Computed values

compound  space group  case  method  remark  atomic volume [Å3/atom]
Ag₃LiS₂  Ibam  +1.5% uniaxial deformation along [100]  CHGNet 0.3.0 (machine-learned potential)  doubtful: it relaxed to a cell whose proportions differ from the given one's by over 8%  21.8